compound & symmetry & functional & result \\
\hline
monoclinic Tl$_2$Cu$_3$CrF$_{12}$ & No. 12 & r2SCAN+U & field gradient Vzz (Tl) 1.79 ×10²¹ V/m²; field gradient's asymmetry (Tl) 0.69; field gradient Vzz (Cr) -11.5 ×10²¹ V/m²; field gradient's asymmetry (Cr) 0.04; quadrupole coupling size (Cr) 41.8 MHz; highest NQR line (Cr) 20.9 MHz \\
tetragonal Ba$_3$CaPt & No. 76 & r²SCAN & field gradient Vzz (Ca) -2.17 ×10²¹ V/m²; field gradient's asymmetry (Ca) 0.29; quadrupole coupling size (Ca) 2.14 MHz; highest NQR line (Ca) 0.455 MHz \\
alpha-Li$_5$GaO$_4$ & - & r²SCAN & field gradient Vzz (Ga) -4.45 ×10²¹ V/m²; field gradient's asymmetry (Ga) 0.43; quadrupole coupling size (Ga) 18.4 MHz; highest NQR line (Ga) 9.48 MHz \\
tetragonal LaSc$_4$Ga$_5$ & No. 123 & r²SCAN & field gradient Vzz (La) -10.9 ×10²¹ V/m²; field gradient's asymmetry (La) 0.00; quadrupole coupling size (La) 54.3 MHz; highest NQR line (La) 11.6 MHz \\